Compound & System & Method & Remark & Result \\
\hline
antipolar orthorhombic (Pbca) Hf0.5Zr0.5O2 with Al on 12.5% of the cation sites and W on 6.25% of the cation sites & stress-free, one quasi-random Hf13Zr13Al4W2O64 cell & r2SCAN+rVV10 & not checked against measurements & calculated energy band gap (counting any defect levels) 2.68 eV \\
rock-salt AlN co-doped with 8.33 at.% Ca and 8.33 at.% Sn (cation basis) & cell and ions relaxed to zero stress, single Al40Ca4Sn4N48 SQS cell & LDA & the same calculation in HSE06 missed its lab check & calculated energy band gap (counting any defect levels) 3.16 eV \\
orthorhombic antipolar ZrO2 (space group No. 61, Pbca) containing lanthanum on 6.25% of its cation sites and charge-balancing oxygen vacancies on 1.56% of its O sites & ε_xx = ε_yy = +3% referred to the polar phase's (001) plane, this phase's own lowest-energy orientation, one SQS realization, Zr30La2O63 & HSE06 on r2SCAN+rVV10 geometries & not checked against measurements & calculated energy band gap (counting any defect levels) 5.11 eV \\
ferroelectric orthorhombic Hf0.5Zr0.5O2 (space group Pca21) with 1.56% of the anion sites occupied by S & cell and ions relaxed to zero stress, single Hf16Zr16O63S SQS cell & HSE06 & not checked against measurements & calculated energy band gap (counting any defect levels) 4.71 eV \\
V- and N-doped o-ZrO2 (Pca2₁), V on 3.12% of cation sites and N on 1.56% of anion sites & zero stress, single Zr31VO63N SQS, homogeneous polarization switching via the tetragonal phase & HSE06 on r2SCAN+rVV10 geometries & - & calculated energy band gap (at the transition state) 3.61 eV \\
rock salt AlN with P on 8.33% of the anion sites & stress-free, Al48P4N44 cell & GGA-PBEsol & the same calculation in HSE06 missed its lab check & calculated energy band gap (counting any defect levels) 1.77 eV \\
antiparallel bilayer of H-WTe2 on PtS2 in AbC BaB stacking & site letters run upward, cations lowercase and anions uppercase, layers constrained to equal in-plane lattice constants & HSE06 on r2SCAN+rVV10 geometries & not checked against measurements & calculated energy band gap 0.77 eV \\
La+V co-substituted ZrO2 with the tetragonal P42/nmc structure (cation-site fractions: 3.12% La, 3.12% V) & cell and ions relaxed to zero stress, single Zr30LaVO64 SQS cell & GGA-PBEsol & not checked against measurements & calculated energy band gap (counting any defect levels) 2.65 eV \\